revPBE run on MoReSe4 (P-6m2, #187) finished: density of states within about 0.2 eV of the Fermi level = 0.558 states/eV per atom, spin polarisation near the Fermi level = 17.14 %, largest spin moment on one atom = 0.374 μB
RPBE run on AuGaTe2 (P3m1, #156) finished: density of states within about 0.2 eV of the Fermi level = 0.332 states/eV per atom
DFT (PBEsol) run on PbSn (Fm-3m, #225), in the unit cell of SnSb finished: density of states within about 0.2 eV of the Fermi level = 0.548 states/eV per atom, elastic constant C11 = 144.8 GPa, elastic constant C12 = 23.55 GPa, elastic constant C44 = -0.98 GPa
DFT (PBE) run on MoWS6 (P4mm) finished: density of states within about 0.2 eV of the Fermi level = 0.268 states/eV per atom
DFT (PBE) run on AsBrSn2 (Amm2, #38) (remark: doubtful) finished: density of states within about 0.2 eV of the Fermi level = 0.118 states/eV per atom
GFN1-xTB (tight binding) run on SnSi3C2Ge2 (Cm), -2% uniaxial strain along [001] finished: density of states within about 0.2 eV of the Fermi level = 0.059 states/eV per atom, energy relative to the unstrained cell = 3.041 meV/atom, uniaxial stress, positive in tension = -2.890 GPa
optB86b-vdW run on Al2FeRu (P4/mmm, #123), 2 GPa finished: density of states within about 0.2 eV of the Fermi level = 0.949 states/eV per atom, mean Fermi velocity = 3.479 10⁵ m/s, spin polarisation near the Fermi level = -46.28 %
LDA+SOC run on selenium (Pm-3m, #221) finished: density of states within about 0.2 eV of the Fermi level = 0.493 states/eV per atom, mean Fermi velocity = 15.40 10⁵ m/s
TPSS run on Hg2STe (R3m, #160) finished: density of states within about 0.2 eV of the Fermi level = 0.057 states/eV per atom
PBE+D3(BJ) run on Ca3Hg2 (P4/mbm, #127) finished: density of states within about 0.2 eV of the Fermi level = 0.794 states/eV per atom
DFT (PBE) run on GaMn (P4/mmm, #123), in the unit cell of TiGa finished: density of states within about 0.2 eV of the Fermi level = 0.625 states/eV per atom, mean Fermi velocity = 4.274 10⁵ m/s, spin polarisation near the Fermi level = -28.66 %, largest spin moment on one atom = 2.968 μB
DFT-LDA run on RuIr2 (Amm2), on the lattice of RuCo2 finished: density of states within about 0.2 eV of the Fermi level = 0.707 states/eV per atom